Calculated properties

PET-OMat-S (machine-learned potential) predicts that a neutral phosphorus-on-gallium antisite (P(Ga)) (site 4 of 5) in monoclinic AlGa5NP5 in Pm (24-atom cell, from the pure elements) has a formation energy of 2.3 eV.
PBEsol predicts that a neutral Rh vacancy in Fe5Rh in P-3m1 (36-atom cell, Fe-rich) has a formation energy of 2.4 eV.
BLYP predicts that bismuth substituting for lead (Bi(Pb)) (site 3 of 4) in monoclinic Pb8S6SeTe in P2/m (1 in 16) (remark: doubtful: it includes the strain energy of another functional's geometry) has a substitution energy of 1.3 eV.
r2SCAN gives ScCoAl5 in P4/mmm a lattice constant a of 4.104 Å and a lattice constant c of 6.622 Å.
r²SCAN+rVV10 gives nickel substituting for germanium (Ni(Ge)) in hexagonal GST147 in P-3m1 (1 in 4) a substitution energy of 0.3 eV.
SevenNet-l3i5 (machine-learned potential) gives the (110) facet of tetragonal CrRh4 in I4/m (8.4 Å film) a surface energy of 2.2 J/m2.
B1WC gives rhombohedral Al2BaBi2O7 in R32 a calculated widest gap near the Fermi level of 4.624 eV and a calculated gap between filled and empty levels of 4.624 eV.
r²SCAN+rVV10 gives a neutral F vacancy (1-fold site) in BaAg2TiF8 in P2/m (36-atom cell) a net spin moment of the cell of 1 μB and a largest spin moment on one atom of 0.432 μB.
AM05 gives a neutral Ni-on-Ge antisite (site 2 of 3) in SrNiGe2 in P2/m (32-atom cell) a density of states within about 0.4 eV of the Fermi level of 0.532 states/eV per atom.
r2SCAN predicts that ScRhGe in Pnma has a formation energy of -1.1 eV/atom.
r2SCAN gives monoclinic GaIn3S4 in Pm a calculated widest gap near the Fermi level of 1.520 eV and a calculated gap between filled and empty levels of 1.520 eV.
PBEsol predicts that the (001) facet of monoclinic strontium molybdate(VI) in P2_1/c (7.0 Å film) has an ionization potential of 7.3 eV.
r2SCAN gives a neutral rhodium-on-lutetium antisite (Rh(Lu)) (8-fold site) in hexagonal Lu5Rh3 in P6_3/mcm (32-atom cell) a mean outward shift of the defect site's first shell of neighbours of -0.007 Å and a largest shift of a host atom of 0.269 Å.
BLYP gives antimony substituting for germanium (Sb(Ge)) (site 2 of 13) in triclinic C2Ge13Si in P1 (1 in 26) (remark: doubtful: it includes the strain energy of another functional's geometry) a substitution energy of 0.4 eV.
optPBE-vdW gives arsenic substituting for titanium (As(Ti)) (next to 10 Pd and 4 Ti) in tetragonal Pd5Ti3 in P4/mmm (8.33% As) a density of states within about 0.4 eV of the Fermi level of 0.885 states/eV per atom.
r²SCAN+rVV10 predicts that the (11-20) facet of rhombohedral MgPd2Sr in R-3m (9.0 Å film) (remark: doubtful: it includes the strain energy of another functional's geometry) has a surface energy of 1.1 J/m2.